First-principles data

* low-density amorphous structure of InGaZnO4 at 5.24 grams per cubic centimetre, O atom (bonded to 2 In, 1 Ga and 1 Zn; to 2 In and 1 Ga without the defect; 3.64 Å from the defect) at an O vacancy holding two H (charge +2; as one H on metal and a hydroxyl; the missing O was bonded to 2 Ga and 2 Zn; nearest metals Ga at 1.8 Å, Ga at 1.9 Å, Zn at 2.6 Å, Zn at 3.4 Å and Zn at 3.6 Å): LAK on r2SCAN geometries (remark: such values missed their lab check; a learned potential made the glass; includes a lasting rearrangement of the glass) quadrupole coupling C_Q of ¹⁷O -3.41 MHz